Simulation summary

Within r2SCAN, Co4FeGe3 in P4/mmm, No. 123 is found to have an average volume per atom of 12.0 Å³/atom.